| compound | system | method | remark | 50 eV total electron ionisation (EI) cross-section [Å²] | 70 eV total electron ionisation (EI) cross-section [Å²] | 100 eV total electron ionisation (EI) cross-section [Å²] | 200 eV total electron ionisation (EI) cross-section [Å²] | 500 eV total electron ionisation (EI) cross-section [Å²] | 1000 eV total electron ionisation (EI) cross-section [Å²] |
|---|---|---|---|---|---|---|---|---|---|
| gaseous Ru(Me-amd)2(CO) | name: carbonylbis(N,N'-dimethylacetamidinato)ruthenium | binary-encounter-Bethe (BEB) theory on Hartree-Fock orbitals with an ωB97M-V threshold | not checked against measurements; Hartree-Fock's electronic state may differ from DFT's | 33.6 | 36.1 | 35.7 | 29.0 | 17.3 | 10.6 |
| gaseous WCpH | name: (cyclopentadienyl)hydridotungsten | binary-encounter-Bethe (BEB) theory on Hartree-Fock orbitals with an ωB97M-V threshold | not checked against measurements; Hartree-Fock's electronic state may differ from DFT's | 16.7 | 17.2 | 16.5 | 12.9 | 7.50 | 4.53 |
| gaseous Si(NMe2)3(OMe) | name: tris(dimethylamino)(methoxy)silane | binary-encounter-Bethe (BEB) theory on Hartree-Fock orbitals with an ωB97M-V threshold | not checked against measurements | 27.5 | 29.6 | 29.2 | 23.5 | 13.9 | 8.43 |
| gaseous Ir(MeCp)2 | name: bis(methylcyclopentadienyl)iridium | binary-encounter-Bethe (BEB) theory on Hartree-Fock orbitals with an ωB97M-V threshold | not checked against measurements; Hartree-Fock's electronic state may differ from DFT's | 32.5 | 34.1 | 33.0 | 26.1 | 15.3 | 9.28 |
| gaseous Nb(SH)2 | name: bis(sulfanyl)niobium | binary-encounter-Bethe (BEB) theory on Hartree-Fock orbitals with an ωB97M-V threshold | not checked against measurements; Hartree-Fock's electronic state may differ from DFT's | 13.2 | 13.3 | 12.4 | 9.38 | 5.31 | 3.17 |
| gaseous W(CO)2(NH3) | name: amminedicarbonyltungsten | binary-encounter-Bethe (BEB) theory on Hartree-Fock orbitals with an ωB97M-V threshold | not checked against measurements; Hartree-Fock's electronic state may differ from DFT's | 14.5 | 15.3 | 14.9 | 12.1 | 7.23 | 4.42 |
| gaseous MgH(NEtMe) | name: (ethylmethylamido)hydridomagnesium | binary-encounter-Bethe (BEB) theory on Hartree-Fock orbitals with an ωB97M-V threshold | not checked against measurements | 13.5 | 14.0 | 13.4 | 10.4 | 5.97 | 3.59 |
| gaseous Ru(MeCp)(dmpd) | name: (2,4-dimethylpentadienyl)(methylcyclopentadienyl)ruthenium | binary-encounter-Bethe (BEB) theory on Hartree-Fock orbitals with an ωB97M-V threshold | not checked against measurements; Hartree-Fock's electronic state may differ from DFT's | 34.0 | 36.0 | 35.0 | 27.9 | 16.4 | 9.93 |
| gaseous Ir(Me-amd)2 | name: bis(N,N'-dimethylacetamidinato)iridium | binary-encounter-Bethe (BEB) theory on Hartree-Fock orbitals with an ωB97M-V threshold | not checked against measurements; Hartree-Fock's electronic state may differ from DFT's | 34.0 | 36.0 | 35.2 | 28.1 | 16.6 | 10.1 |
| gaseous Co(CO)(NO)(PH3) | name: carbonyl(nitrosyl)(phosphine)cobalt | binary-encounter-Bethe (BEB) theory on Hartree-Fock orbitals with an ωB97M-V threshold | not checked against measurements; its ionization threshold is unsure; Hartree-Fock's electronic state may differ from DFT's; spin-contaminated | 10.4 | 11.6 | 11.9 | 10.3 | 6.55 | 4.12 |
| gaseous SnH2(py) | name: dihydrido(pyridine)tin | binary-encounter-Bethe (BEB) theory on Hartree-Fock orbitals with an ωB97M-V threshold | not checked against measurements | 16.7 | 17.1 | 16.2 | 12.5 | 7.18 | 4.32 |
| gaseous Si(SiCl3) | name: (trichlorosilyl)silicon | binary-encounter-Bethe (BEB) theory on Hartree-Fock orbitals with an ωB97M-V threshold | not checked against measurements | 15.1 | 15.4 | 14.5 | 10.9 | 6.15 | 3.66 |
| gaseous AlMe(OSiMe3) | name: methyl(trimethylsiloxo)aluminium | binary-encounter-Bethe (BEB) theory on Hartree-Fock orbitals with an ωB97M-V threshold | not checked against measurements | 18.2 | 19.1 | 18.4 | 14.4 | 8.32 | 5.01 |
| gaseous SnEt2 | name: diethyltin | binary-encounter-Bethe (BEB) theory on Hartree-Fock orbitals with an ωB97M-V threshold | not checked against measurements | 15.6 | 16.0 | 15.1 | 11.5 | 6.55 | 3.92 |
| gaseous Ru(CO)4(NMe3) | name: tetracarbonyl(trimethylamine)ruthenium | binary-encounter-Bethe (BEB) theory on Hartree-Fock orbitals with an ωB97M-V threshold | not checked against measurements; Hartree-Fock's electronic state may differ from DFT's | 22.7 | 25.0 | 25.3 | 21.2 | 13.0 | 8.00 |
| gaseous Si(NSi2H6) | name: (disilylamido)silicon | binary-encounter-Bethe (BEB) theory on Hartree-Fock orbitals with an ωB97M-V threshold | not checked against measurements | 13.5 | 13.6 | 12.7 | 9.45 | 5.27 | 3.13 |